Simulation summary

compound, case, theory, distance between the W-W neighbours that the load stretches most (at 0% strain) [Å], "radius of the largest void, to the nearest nucleus (at 0% strain) [Å]"
Σ3 (111)[1-10] symmetric tilt grain boundary in bcc W, "pulled along its normal at 0 K with the lateral lattice held, 30-site bicrystal 4.5 Å across at its narrowest with boundaries 14 Å apart, 520 eV cutoff, strain counted from the clean bicrystal's length", DFT (r2SCAN), 2.90, 2.2